First-principles data

compound & symmetry & functional & volume [Å³/atom] \\
\hline
Bi3Ge & Cm & AM05 & 31 \\
LaSbSc2O6 & R32, rhombohedral & PET-MAD-S 1.6 (machine-learned potential) & 13 \\